Computed values

Calculations on a free-standing (001) film of 6 cation layers cut from polar orthorhombic (Pca21) ZrO2 (polar axis c, 1×2 cell, with 2 × (OH⁻ added on the positive face and H⁺ added on the negative face), doped with 1 Nb for Zr and 1 N for O per 53 Å² cell, dopants in the outermost cation layer at the polarization's positive face) with r2SCAN on r2SCAN+rVV10 geometries (remark: the same calculation in r2SCAN+rVV10 missed its lab check; includes a lasting rearrangement of the host) yield a segregation energy from the film center, negative if favorable of -1.152 eV per Nb.